compound; system; functional; remark; quadrupole coupling C_Q of ¹⁷O [MHz]; field-gradient asymmetry η
amorphous InGaZnO4 (cooled at 270 K/ps); "O atom (bonded to 3 In and 1 Zn; 3.22 Å from the defect) at an O vacancy (charge 0; the missing O was bonded to 1 In, 1 Ga and 2 Zn; nearest metals Ga at 1.5 Å, Zn at 1.8 Å, In at 2.3 Å, Zn at 2.6 Å and Ga at 3.4 Å)"; r²SCAN; "such values missed their lab check; a learned potential made the glass; the structure isn't a minimum in HSE06; includes a lasting rearrangement of the glass"; 3.19; 0.41